DFT results

CaAuZn2Ga (Fmm2, no. 42) / DFT (r2SCAN) / computed band gap: 0.00 eV